DFT results

formula & case & theory & remark & result \\
\hline
magnesium on the gallium site near the interface of a-Al$_2$O$_3$ on a-InGaZnO$_4$ & 2.3 Å into the amorphous InGaZnO4 from interface 1 & r²SCAN & one site in one model; a metastable level in HSE06; the glass itself may hold the carrier; the same calculation in HSE06 missed its lab check & (0/-1) charge transition level above the a-InGaZnO$_4$ VBM 0.28 eV \\
C on O's site near the interface of amorphous SiO2 on amorphous InGaZnO4 (model 2) & 4.0 Å into the amorphous InGaZnO4 from interface 1 & r²SCAN & one site in one model; one charge is only metastable; the glass itself may hold the carrier; includes a wider rearrangement of the stack; an unsure charge correction; the same calculation in HSE06 missed its lab check & (+4/-2) charge transition level above the a-InGaZnO$_4$ VBM 1.77 eV \\